r²SCAN predicts that MnHC2O3 (space group P2_1/c) has a field gradient Vzz (Mn) of 3.72 ×10²¹ V/m², a field gradient's asymmetry (Mn) of 0.11, a quadrupole coupling size (Mn) of 29.7 MHz, a highest NQR line (Mn) of 8.89 MHz, a field gradient Vzz (H) of 3.91 ×10²¹ V/m² and a field gradient's asymmetry (H) of 0.01.
r²SCAN+rVV10 predicts that C10H11CoNO8 (space group P2_1) has a field gradient Vzz (N) of -7.89 ×10²¹ V/m², a field gradient's asymmetry (N) of 0.36, a quadrupole coupling size (N) of 3.90 MHz, a highest NQR line (N) of 3.28 MHz, a field gradient Vzz (Co) of -9.89 ×10²¹ V/m² and a field gradient's asymmetry (Co) of 0.69.
r²SCAN+rVV10 gives Na2(HPO3F)2·5H2O (space group C2/c) a field gradient Vzz (Na) of 0.46 ×10²¹ V/m², a field gradient's asymmetry (Na) of 0.66, a quadrupole coupling size (Na) of 1.17 MHz, a highest NQR line (Na) of 0.625 MHz, a field gradient Vzz (P) of 6.86 ×10²¹ V/m² and a field gradient's asymmetry (P) of 0.87.
r²SCAN gives La2Ni3CuP4 (space group P-4m2) a field gradient Vzz (La) of -1.07 ×10²¹ V/m², a field gradient's asymmetry (La) of 0.01, a quadrupole coupling size (La) of 5.33 MHz, a highest NQR line (La) of 1.14 MHz, a field gradient Vzz (Cu) of 1.03 ×10²¹ V/m² and a field gradient's asymmetry (Cu) of 0.00.
r²SCAN gives BaZnZr2N4 (space group Cmcm) a field gradient Vzz (Ba) of 9.35 ×10²¹ V/m², a field gradient's asymmetry (Ba) of 0.95, a quadrupole coupling size (Ba) of 53.4 MHz, a highest NQR line (Ba) of 30.4 MHz, a field gradient Vzz (Zn) of -4.32 ×10²¹ V/m² and a field gradient's asymmetry (Zn) of 0.91.
r²SCAN+rVV10 predicts that C14H8AgN3O3 (space group P-1) has a field gradient Vzz (Ag) of 15.3 ×10²¹ V/m² and a field gradient's asymmetry (Ag) of 0.98.
r²SCAN predicts that Hf9W4As (space group P6_3/mmc) has a field gradient Vzz (As) of -6.98 ×10²¹ V/m², a field gradient's asymmetry (As) of 0.00, a quadrupole coupling size (As) of 52.5 MHz and a highest NQR line (As) of 26.2 MHz.
r²SCAN gives YTi3 (space group P6_3/mmc) a field gradient Vzz (Y) of 6.87 ×10²¹ V/m², a field gradient's asymmetry (Y) of 0.19, a field gradient Vzz (Ti) of -1.32 ×10²¹ V/m², a field gradient's asymmetry (Ti) of 0.76, a quadrupole coupling size (Ti) of 7.86 MHz and a highest NQR line (Ti) of 1.58 MHz.
r²SCAN gives HfSn(BO3)2 (space group R-3) a field gradient Vzz (B) of 2.71 ×10²¹ V/m², a field gradient's asymmetry (B) of 0.00, a quadrupole coupling size (B) of 2.66 MHz, a highest NQR line (B) of 1.33 MHz, a field gradient Vzz (O) of -5.45 ×10²¹ V/m² and a field gradient's asymmetry (O) of 0.88.
r²SCAN gives CsBiNb2O7 (space group Pmc2_1) a field gradient Vzz (Cs) of -1.41 ×10²¹ V/m², a field gradient's asymmetry (Cs) of 0.21, a quadrupole coupling size (Cs) of 0.117 MHz, a highest NQR line (Cs) of 0.025 MHz, a field gradient Vzz (Bi) of 35.4 ×10²¹ V/m² and a field gradient's asymmetry (Bi) of 0.97.
r²SCAN gives HfNbBi (space group C2/m) a field gradient Vzz (Hf) of -9.75 ×10²¹ V/m², a field gradient's asymmetry (Hf) of 0.95, a quadrupole coupling size (Hf) of 794 MHz, a highest NQR line (Hf) of 154 MHz, a field gradient Vzz (Nb) of 6.22 ×10²¹ V/m² and a field gradient's asymmetry (Nb) of 0.84.
r²SCAN gives Rb2Cd3ZnF12 (space group R-3m) a field gradient Vzz (Rb) of -1.25 ×10²¹ V/m², a field gradient's asymmetry (Rb) of 0.00, a quadrupole coupling size (Rb) of 4.04 MHz, a highest NQR line (Rb) of 2.02 MHz, a field gradient Vzz (Cd) of -3.46 ×10²¹ V/m² and a field gradient's asymmetry (Cd) of 0.79.